DFT results

Compound	Case	Functional	Remark	Shortest bond length Si-N [Å]	Longest bond length Si-N [Å]
pristine (0001) facet of β-phase Si3N4	surface Si atom (bonded to 4 N; 0.5 Å below the adsorbate-free surface's top heavy atom) beside reacted CHF3 (split into CHF (on N) and 2 × F (on Si)), surface coverage 0.67 nm⁻²	r2SCAN+rVV10	the surface is metastable, as it has a lower form; other products may be lower	1.68	2.00